{"formula": "HfTiSi2O8", "sg": "I-4m2", "xc": "DFT (r2SCAN)", "in-plane (ab) hole effective mass [m_e]": 1.7, "c-axis hole effective mass [m_e]": 5.8}
{"formula": "MnGa2I2Cl6", "sg": "C2/m", "xc": "r2SCAN+U+rVV10", "hole effective mass at 3 degrees from the direction perpendicular to the ab plane [m_e]": 3.8, "effective mass of holes at 3° to the a-axis [m_e]": 10, "hole mass along the b-axis [m_e]": 18}
{"formula": "KN2SO2F5", "sg": "P2_1/m", "xc": "r2SCAN+rVV10", "hole effective mass along a [m_e]": 8.0, "hole mass along the b-axis [m_e]": 14}
{"formula": "SrRuO4", "sg": "I41/amd", "xc": "DFT (r2SCAN)", "in-plane (ab) hole effective mass [m_e]": 17, "c-axis hole effective mass [m_e]": 3.2}
{"formula": "YScO2S", "sg": "P4mm", "xc": "DFT (r2SCAN)", "in-plane (ab) hole effective mass [m_e]": 0.88, "c-axis hole effective mass [m_e]": 3.2}
{"formula": "KUO(PO4)", "sg": "C2/c", "xc": "r2SCAN+U", "hole mass along the b-axis [m_e]": 27, "hole effective mass along a [m_e]": 48}
{"formula": "BaSnAs2", "sg": "I-42d", "xc": "r2SCAN+rVV10", "in-plane (ab) hole effective mass [m_e]": 0.58, "c-axis hole effective mass [m_e]": 0.15}
{"formula": "KSrSmBr6", "sg": "P-31c", "xc": "r2SCAN+rVV10", "in-plane (ab) hole effective mass [m_e]": 10, "c-axis hole effective mass [m_e]": 1.2}